DFT results

With optB88-vdW, we obtain for tungsten (Fm-3m, #225) an electronic DOS in a window of about ±0.2 eV centered on the Fermi energy of 1.318 states/eV per atom and an average electron speed at the Fermi level of 4.650 10⁵ m/s. Calculations on Cu2HgSnS2Se2 (P1, #1) with PET-OMat-S (machine-learned potential) yield a formation energy from the elements of -0.27 eV atom⁻¹. With MS-PBEl, we obtain for Sr6TaO8 (Fm-3m, #225) (-3% biaxial strain in the (001) plane, other dimensions held) a theoretical bandgap of 0.00 eV. Calculations on Sc3Hf2NbIr6 (Cmmm) with r2SCAN+SOC yield an electronic DOS in a window of about ±0.4 eV centered on the Fermi energy of 0.621 states/eV per atom. Calculations on CaPtGe2 (R-3m, #166) with HSE yield a theoretical bandgap of 0.00 eV. Calculations on CoPt6Cu5 (Immm, #71) with EAM (force field) yield a compression modulus of 201 GPa. Calculations on Cu2ZnGeTe4 (Aem2, #39) with r²SCAN yield an electronic DOS in a window of about ±0.4 eV centered on the Fermi energy of 0.123 states/eV per atom and an energy per atom referenced to the I-42m atomic arrangement of 2.079 meV/atom. With DFT-LDA, we obtain for Zn2Hg2S3Te (Pmmm, #47) (remark: doubtful: it includes the strain energy of another functional's geometry) a formation energy from the elements of -0.38 eV atom⁻¹.